Calculated properties

formula & symmetry & case & method & remark & result & lab value \\
\hline
wurtzite InSb (10$\bar{1}$0) & - & film thickness 4.0 Å & DFT-PBEsol & - & electron affinity 3.73 eV & InSb (phase not stated): electron affinity = 4.59 eV (77 K) \\
ZrTiO4 & I-4m2 & - & DFT-PBE & - & volume 13.1 Å³ per atom & - \\
SnGeSe3S & - & sheet & HSE03 & - & ionization energy 6.26 eV & - \\
Fe & - & (111) film, about 12 Å thick & DFT-PBE & - & work function 4.03 eV & - \\
Pb4S3Se & I4/mmm & As substituting for Se, 1 in 4 & RPBE & doubtful & net spin moment of the cell 0.000 μB; largest spin moment on one atom 0.000 μB & - \\
Sn2CGe & R3m & (11-20) surface, 7.8 Å film & DFT (LDA) & - & surface energy 0.78 J/m² & - \\
TiTaSi$_{2}$ & #166 & neutral point defect V$_{\mathrm{Si}}$, simulation box of 28 atoms & LAK & - & density of states within about 0.4 eV of the Fermi level 0.456 states/eV per atom & - \\
Sb4SeTe5 & C2/m & (010) surface, 6.3 Å film & DFT-PBE & - & work function 4.83 eV & - \\
SrAlGe & #187 & - & PET-MAD-S 1.6 (machine-learned potential) & - & volume 25.4 Å³ per atom & - \\
ordered Sn$_{0.25}$Si$_{0.75}$O$_{2}$ & #5 & - & DFT-PBEsol & - & lattice constant a 7.219 Å; lattice constant b 7.181 Å; lattice constant c 7.238 Å & - \\
Zr2SnPtS8 & C2/m & - & PBE+D3(BJ) & - & hole mass (harmonic mean over directions) 0.523 m_e & - \\
orthorhombic Ag$_{3}$Sn (0 0 1) & - & film thickness 5.3 Å & PBEsol+SOC & - & density of states within about 0.2 eV of the Fermi level 0.394 states/eV per atom & - \\
W$_{3}$S$_{4}$Se$_{2}$ & #8 & - & r²SCAN+rVV10 & - & calculated band gap 0.97 eV & - \\
ZrO2 & C2/m & neutral O vacancy (site 4 of 4), 36-atom cell & DFT-PBEsol & - & mean outward shift of the defect site's first shell of neighbours 0.003 Å; largest shift of a host atom 0.092 Å & - \\
Heusler VMn$_{2}$Al & #225 & - & DFT-PBEsol & doubtful & volume 11.8 Å³ per atom & - \\
Ba2HfO4 & I4/mmm & (001) surface, 13.5 Å film & DFT-PBE & - & calculated smallest direct gap 2.806 eV & - \\